## Ti4Si3Ge (P2/m)
PBEsol+DMFT results
largest long-lived d-shell local moment in the paramagnetic state: 0.115 Bohr magnetons
maximum equal-time d-shell moment: 1.619 Bohr magnetons

## AgRhGeS₄ (Imma)
PBEsol+DMFT results
largest long-lived d-shell local moment in the paramagnetic state: 0.009 Bohr magnetons
maximum equal-time d-shell moment: 1.191 Bohr magnetons

## SrCuO₂ (Cmmm)
PBEsol+DMFT results
largest long-lived d-shell local moment in the paramagnetic state: 0.163 Bohr magnetons
maximum equal-time d-shell moment: 0.748 Bohr magnetons
quasiparticle mass enhancement: 1.585

## ilmenite nickel titanium trioxide (R3̄), Mn_Ti defect, 12.5% Mn
PBEsol+DMFT results
remark: not the ground state
largest long-lived d-shell local moment in the paramagnetic state: 2.949 Bohr magnetons
maximum equal-time d-shell moment: 3.135 Bohr magnetons